DFT results

crystal & symmetry & method & remark & mixing energy relative to GeSi$_{5}$N$_{8}$ and GeSn$_{5}$N$_{8}$ in the Pm structure [meV per atom] \\
\hline
GeSn$_{3}$Si$_{2}$N$_{8}$ & No. 6 & GGA-PBEsol & doubtful: the cell and its end members may not have kept one structure & 67.06 \\